DFT results

Within r2SCAN, Sr2CoSbO6 [I4/m] (remark: not the ground state) is found to have a largest single-site spin moment (m_max) of 3.060 μ_B.

Within r2SCAN+D3(BJ), Cu₂ZnCdGa₂S₆ [P1, triclinic] (under biaxial strain of +1.2% in the (001) plane) is found to have a cell volume per atom of 19.8 Å³ per atom.

Cd₇STe₆ [R3m, rhombohedral] was studied in vdW-DF (remark: doubtful: it includes the strain energy of another functional's geometry), where its ΔE_f equals -0.46 eV per atom.

the Fe-Co compound Fe₃Co₂ [P3̄m1, trigonal] was studied in MACE-MPA-0 (machine-learned potential), where its cell volume per atom equals 13.1 Å³ per atom.

the Sr-Ag-Al compound SrAg₃Al₂ [P6/mmm, hexagonal] (+3% strain along the [0001] axis, no transverse cell relaxation) was studied in HSE06, where its theoretical band gap equals 0.00 eV.

Pb₂SnSi₃C₆ [P1, triclinic] was studied in optB88-vdW (remark: doubtful: it includes the strain energy of another functional's geometry), where its ΔE_f equals 0.84 eV per atom.

Within PBEsol, CuInSiTe₄ [I4̄, tetragonal] is found to have a θ_D^el of 182.2 K.

the Co-Ni compound Co₂Ni [P3̄m1, trigonal] was studied in PBEsol, where its electronic DOS in a window of about ±0.2 eV centered on the Fermi energy equals 0.938 states/eV per atom, its Fermi velocity averaged over the Fermi surface equals 3.356 10⁵ m/s, its spin polarisation in the vicinity of the Fermi level equals -66.90 % and its largest single-site spin moment (m_max) equals 1.616 μ_B.